Simulation summary

[PBEsol] HfNb3C4 (Cmmm), Ti substituting for Nb (site 1 of 2), 1 in 12: density of states within about 0.4 eV of the Fermi energy = 0.326 states/eV per atom
[PBEsol] TiSnS₃Se, 2D form (remark: doubtful): electron affinity = 5.51 eV
[LAK] Zr₂Ru₃NiSi₂Ge (Amm2): theoretical band-gap energy = 0.00 eV
[vdW-DF-cx] Mg₂Zn₃Se₄Te (R3m), Te_Se× (site 4 of 4), 40-atom supercell: theoretical maximum bandgap in the neighbourhood of the Fermi energy = 0.748 eV, theoretical gap between the highest occupied and lowest unoccupied levels = 0.748 eV
[SevenNet-0 (machine-learned potential)] HfTi₂Si₃ (C2): G_VRH = 58.15 GPa, modulus of elasticity (Hill average) = 152.0 GPa, maximum zone-centre phonon frequency ω_max of the modelled cell = 427.4 cm⁻¹, ΔH_mix relative to TiSi (Cmcm) and HfSi (Cmcm) = 19.85 meV atom⁻¹, Poisson's ratio (Hill) = 0.307, longitudinal wave velocity of the polycrystalline aggregate = 5.746 km/s
[r2SCAN] La₂NiAgZn (P2₁/m), Li_Ag, x_Li = 25%: cell parameter a = 7.364 Å, unit-cell edge length b = 4.578 Å, unit cell dimension c = 7.621 Å, average distance from the dopant site to its 3 nearest neighbors = 2.688 Å, relative change in volume per atom = 0.720 %
[MS-B86bl] Ca2MgPt4Si3 (P-4m2), neutral Si-on-Pt antisite (site 2 of 3), 30-atom cell, from the pure elements: E_form = 1.71 eV
[r2SCAN] SrPd₄In₆ (I4̄2m): density of states within about 0.4 eV of the Fermi energy = 0.423 states/eV per atom
[r2SCAN] InTeS₂ (R3̄m): cell parameter a = 3.814 Å, unit cell dimension c = 24.35 Å, theoretical density = 4.978 g/cm3, mean nearest-neighbor separation = 2.626 Å, shortest nearest-neighbor distance = 2.624 Å
[LDA] ZrTi₃Se₈, 2D form: electron affinity = 5.46 eV
[HSE06] Ta₈CaPd₇ (Amm2), large pair separation (remark: doubtful: the average over energy may be far from the value at the Fermi level itself, and can even change the other way): density of states within about 0.4 eV of the Fermi energy = 0.566 states/eV per atom
[r²SCAN+D3(BJ)+SOC] CuAlSTe(010) slab (Cc), 15.9 Å thick film: electron affinity = 3.83 eV
[r2SCAN] BaSrF2 (R-3m), (11-20) surface, 8.8 Å film: mean nearest-neighbor separation = 2.447 Å, slab thickness between the outermost nuclei = 6.769 Å, shortest nearest-neighbor distance = 2.360 Å
[r2SCAN] CoAgCu₅(112̄0) slab (R3m), 6.5 Å thick film: net spin moment = 0.28 μB per atom
[MS1] InTe-II, Ta_In, substituted fraction x = 1/16 (remark: doubtful: it includes the strain energy of another functional's geometry): ΔE_sub = 1.03 eV
[r²SCAN+rVV10] tetragonal PbTiO₃ (P4mm), Ag_Ti, substituted fraction x = 1/8 (remark: doubtful: the moment doesn't fit the electron count, so bands are partly filled on this k-mesh): theoretical maximum bandgap in the neighbourhood of the Fermi energy = 1.659 eV, theoretical gap between the highest occupied and lowest unoccupied levels = 0.000 eV
[r2SCAN] KLaTi₂O₆ (Imm2), Ba_La, substituted fraction x = 1/4 (remark: doubtful: the moment doesn't fit the electron count, so bands are partly filled on this k-mesh): total magnetization of the cell = 0.725 μ_B, largest on-site spin moment = 0.044 μ_B
[HSE06] CaMgCu (P31m), Va_Cu× (next to 6 Ca and 3 Mg), 27-atom supercell: density of states within about 0.4 eV of the Fermi energy = 0.512 states/eV per atom
[HSE06] Pd₂AuSnSb (P3m1), Au_Sb×, 30-atom supercell: density of states within about 0.4 eV of the Fermi energy = 0.274 states/eV per atom
[SevenNet-l3i5 (machine-learned potential)] Pt₂AgAuGa₄ (Pm): E_form = -0.41 eV atom⁻¹
[r2SCAN] In₄SeS (C2/m): average volume per atom = 25.9 A^3/atom
[SOGGA] WCoGe (Pnma): theoretical band-gap energy = 0.00 eV
[PBEsol] HfWTi₂O₈ (P4̄m2), Nb_W, substituted fraction x = 1/4 (remark: doubtful): ΔE_sub = -2.48 eV
[r²SCAN+SOC] Sc₂PtPd(110) slab (Fm3̄m), 6.9 Å thick film (remark: doubtful: it includes the strain energy of another functional's geometry): surface energy γ = 1.32 J/m2